First-principles data

Ge9Si (space group I-4m2), -2.4% biaxial strain in the (001) plane by r²SCAN → lattice strain perpendicular to the (001) planes 1.686 %
Ba2PbSnO6 (space group P4/mmm), +1% biaxial strain in the (001) plane by r²SCAN → lattice strain perpendicular to the (001) planes -0.550 %
NiKNaF4 (space group I4mm, no. 107), (001)-plane biaxial strain: -2.4% by PBEsol → lattice strain perpendicular to the (001) planes 1.528 %
RbH8InN4 (space group P4/n, no. 85), (001)-plane biaxial strain: -0.75% by PBEsol → lattice strain perpendicular to the (001) planes 0.578 %